DFT results

When AuCu2 (I4/mmm, no. 139) is calculated with N12, the density of states within about 0.2 eV of the Fermi energy is 0.296 states/eV per atom and the mean Fermi velocity ⟨v_F⟩ is 10.37 10⁵ m/s.
We ran HSE06 on the (110) surface of Ir2TaTi (P4/mmm, no. 123) (4.1 Å film) and found that its density of states within about 0.2 eV of the Fermi energy is 0.810 states/eV per atom.
When the (100) surface of Cu2InPd8 (C2/m, no. 12) (19.8 Å film) is calculated with r²SCAN+SOC, the density of states within about 0.2 eV of the Fermi energy is 0.827 states/eV per atom.
We ran MGGAC on Ru2Si (C2/m, no. 12) and found that its density of states within about 0.2 eV of the Fermi energy is 0.620 states/eV per atom.